Computed values

We ran r2SCAN on tetragonal Ca₂IrPd₃As₄ (P4̄m2) and found that its unscreened Drude ħω_p is 3.82 eV, its lowest of the three principal unscreened plasma energies is 3.04 eV, its lowest plasmon frequency is 15.46 eV, its −ε′/ε″ (633 nm) is 0.64, its solar-weighted absorptance of an optically thick sample is 41 % and its luminous transmittance T_lum for a 10 nm thin film is 45 %.

We ran r²SCAN+rVV10 on monoclinic Y₆AlTe₃Se₂ (C2/m) and found that its unscreened Drude ħω_p is 3.24 eV, its lowest of the three principal unscreened plasma energies is 2.29 eV, its lowest plasmon frequency is 15.64 eV, its solar-weighted absorptance of an optically thick sample is 55 %, its luminous transmittance T_lum for a 10 nm thin film is 52 % and its spectral extent of optical hyperbolicity is 0.00 eV.